Computed values

CrBO3 (space group R-3c), O-site Cl (Cl_O), 8.33% Cl-doped by DFT (PBEsol) → net spin moment of the cell 13 μB, largest spin moment on one atom 3.215 μB